DFT results

non-crystalline SiO2 carrying 4.1 Si-CH3 terminations per nm² of surface, surface Si atom (bonded to 4 O; 2.2 Å below the adsorbate-free surface's top heavy atom) beside reacted hexafluorobutadiene (split into C5H3F5 (with CH3 from the slab, with no bond to the surface) and F (on Si)), adsorbate coverage of 0.69 per nm² by r2SCAN ΔSCF on r2SCAN+rVV10 geometries (remark: its lab check passed, but had no case like this; one small patch, and a learned potential made the glass; other products may be lower) => EB(Si 2p3/2) (adsorbate-free surface E_vac = 0, calibrated to one experimental line) 108.20 eV, Si 2p3/2 CLS relative to the substrate component 0.11 eV, initial-state term of ΔEB(Si 2p3/2) relative to the substrate line 0.00 eV, relaxation contribution to the Si 2p3/2 chemical shift with respect to the substrate peak 0.11 eV
OH/H-terminated Si(100)-(2×1) (one of each per dimer, all OH on the same side of the dimer row), surface Si atom (bonded to H and 2 Si, and to F of the adsorbate; 1.5 Å below the adsorbate-free surface's top heavy atom) beside reacted SF6 (split into F4S (with no bond to the surface) and 2 × F (on Si)), adsorbate coverage of 0.85 per nm² by r2SCAN ΔSCF on r2SCAN+rVV10 geometries (remark: its lab check passed, but had no case like this; other products may be lower) => EB(Si 2p3/2) (adsorbate-free surface E_vac = 0, calibrated to one experimental line) 104.97 eV, Si 2p3/2 CLS relative to the substrate component 1.40 eV, initial-state term of ΔEB(Si 2p3/2) relative to the substrate line 0.74 eV, relaxation contribution to the Si 2p3/2 chemical shift with respect to the substrate peak 0.66 eV